Computed values

Formula; Symmetry; Method; Remark; Result
HfCaN2; R-3m; r²SCAN, Reuss's bound at 300 K; -; bulk modulus (Reuss bound) at 300 K calculated with r²SCAN 173.9 GPa
SbTe2; P-3m1; rev-vdW-DF2; -; magnetic moment 0.0 μ_B/atom
Ga9Ni2Ca3; Immm; r2SCAN meta-GGA; -; E_f -0.5 eV per atom
Cu2CdSnTe4; I-42m; a search for surface states (r²SCAN+rVV10); a narrow gap among heavy atoms, without spin-orbit coupling; "calculated band gap narrowing due to unoccupied surface states 0.00 eV; calculated energy by which filled surface states extend into the bandgap 0.00 eV; calculated total in-gap energy width of surface states 0.00 eV"